Calculated properties

According to MACE-MPA-0 (machine-learned potential), monoclinic ordered Ca2SnTe0.5Se2.5 [C2/m, monoclinic] (remark: without LO-TO splitting) has a highest Γ-point phonon frequency of 238 cm^-1. At the AM05 level, cubic Pd3In [Pm-3m, cubic] (remark: without LO-TO splitting) shows a highest Γ-point phonon frequency of 209 cm^-1.